Calculated properties

Calculations on monoclinic SiS2 (silicon disulfide) (P21/c) (gap: HSE06) with the Bethe-Salpeter equation (on r²SCAN's bands) yield a Bethe-Salpeter binding energy Eb of the first singlet exciton of 0.683 eV and a splitting between the lowest singlet and the first non-dark singlet of 69 meV.

With BSE on r²SCAN, we obtain for monoclinic ordered BePbAs0.5P1.5 (C2) a X-ray linear dichroism (XLD) at the beryllium K edge of 1.61 Mb and a Bethe-Salpeter exciton binding energy Eb of the first Be 1s absorption peak of -0.9 eV.

Calculations on Sc4Ir7Si6 (Im-3m) with Ziman's formula (on r²SCAN's electron-phonon coupling, with PBEsol's spin-orbit correction) yield a phonon-limited temperature coefficient of resistivity α (300 K) of 0.383 % per K.

Calculations on triclinic CaZrTi2O7 (111) (P-1) with r²SCAN+rVV10 yield an ionization energy of 7.00 eV.

With Eliashberg theory (on r²SCAN's linear response, with PBEsol's spin-orbit correction), we obtain for hexagonal CaHg3 (P63/mmc) a λ⟨ω²⟩ of 38.4 meV² and a logarithmic moment ω_log of the Eliashberg spectral function at the r2SCAN level, after any spin-orbit correction of 4.9 meV.

Calculations on BaVSi2O7 (I4/m) with r²SCAN+U yield a ΔHf of -3.07 eV/atom.

Calculations on ZnIn2SnP4 (I-42m) with r²SCAN, of the electrons alone, at long wavelengths yield a birefringence magnitude of 0.004 and a n of 3.185.

With HSE06, we obtain for double perovskite calcium magnesium tungstate a calculated Eg of 4.89 eV.

With PBEsol, we obtain for monoclinic BaCaAg (P21/c) a crystallographic density Dx of 4.42 g/cm3 and an electronic DOS g(EF) of 0.95 per eV per atom.

With r2SCAN, we obtain for hexagonal ScRuGe (0001) (P-62m) a γ_surf of 2.00 J/m².

Calculations on tetragonal CaCdSe2 (P-4m2) with HSE06 yield a calculated Eg of 2.57 eV.

With the RPA on formation and cohesion (on r²SCAN's orbitals), we obtain for rhombohedral Ca4Se3 (R-3m) a ΔEf^RPA of -1.91 eV/atom and a RPA cohesive energy of 3.81 eV/atom.

With r²SCAN+rVV10, we obtain for orthorhombic LiAsF6·H2O (Imma) a crystallographic density Dx of 3.09 g/cm3, a ΔE vs. competing phases of -2 meV per atom and a cohesive energy of the solid of 3.80 eV/atom.

Calculations on the (101) surface of BiInSe3 (P21/m) with r²SCAN+rVV10 yield a γ_surf of 0.30 J/m².

Calculations on monoclinic MnTaO4 (P2/c) with HSE06 yield a calculated smallest valence-to-conduction band separation at the same k-point of 3.13 eV.

Calculations on orthorhombic GaAsSe3 (Cmc21) with HSE06+D3 yield a calculated smallest valence-to-conduction band separation at the same k-point of 1.66 eV, a crystallographic density Dx of 5.90 g/cm3 and a ΔE vs. competing phases of 58 meV per atom.